First-principles data

Compound & Case & Theory & Remark & Result \\
\hline
the reaction Ru(chd)(CO)3* + O* → Ru(chd)(CO)2* + CO2* on Ru(10-11) & chd: 1,3-cyclohexadiene & RPBE//rev-vdW-DF2 & this method puts whole depositions too far uphill & ΔE_rxn (species adsorbed separately) 0.54 eV \\
Si(100)-(2×1), with one Cl on each dimer atom & PCl3 adsorbed, 1.18 nm² cell & r2SCAN+rVV10 & - & closest P···Cl contact, P of the molecule to Cl of the surface 3.54 angstrom \\
orthorhombic BaNi2P4 & r2SCAN-relaxed structure, a < b < c & GGA-PBEsol & - & ⟨vF⟩ 5.66 ×10⁵ m/s \\
wz-CoO(0001) with 5.7 bridging OH nm⁻², as a model of the native oxide on cobalt & reaction MoF6 → MoF5* + F*, 1.40 nm² periodic slab model & r2SCAN+rVV10 & this method missed its lab check on barriers; a higher saddle may lie on the way; a lower path may exist; includes a rearrangement of the surface; other bonds change too; the saddle may be that of another motion & activation barrier relative to the adsorbed state 0.46 eV \\